Computed values

r2SCAN + SOC run on AgBiOF2 [Cmcm] finished: valence spin splitting = 0.00 meV, valence spin splitting coefficient α = 0.00 eV Å, conduction spin splitting = 0.00 meV, conduction spin splitting coefficient α = 0.00 eV Å
r2SCAN + SOC run on AlPNCl5 [P-1] finished: valence spin splitting = 0.00 meV, valence spin splitting coefficient α = 0.00 eV Å, conduction spin splitting = 0.00 meV, conduction spin splitting coefficient α = 0.00 eV Å
r2SCAN + SOC run on LaBiOTe2 [P4/nmm] finished: valence spin splitting = 0.00 meV, valence spin splitting coefficient α = 0.00 eV Å, conduction spin splitting = 0.00 meV, conduction spin splitting coefficient α = 0.00 eV Å
r2SCAN + SOC run on RbAg2SbCl6 [R3] finished: valence spin splitting = 15 meV, valence spin splitting coefficient α = 0.21 eV Å, conduction spin splitting = 21 meV, conduction spin splitting coefficient α = 0.18 eV Å
r2SCAN + SOC run on Ag2BiAlS4 [Pmn21] finished: valence spin splitting = 0.00 meV, conduction spin splitting = 91 meV
r2SCAN + SOC run on K4ZnAs2 [R-3m] finished: valence spin splitting = 0.00 meV, valence spin splitting coefficient α = 0.00 eV Å, conduction spin splitting = 0.00 meV, conduction spin splitting coefficient α = 0.00 eV Å
r2SCAN + SOC run on C4H10Cu2I2N2 [C2/c] finished: valence spin splitting = 0.00 meV, valence spin splitting coefficient α = 0.00 eV Å, conduction spin splitting = 0.00 meV, conduction spin splitting coefficient α = 0.00 eV Å
r2SCAN + SOC run on Cs3Li2Br3Cl2 [I4/mmm] finished: valence spin splitting = 0.00 meV, valence spin splitting coefficient α = 0.00 eV Å, conduction spin splitting = 0.00 meV, conduction spin splitting coefficient α = 0.00 eV Å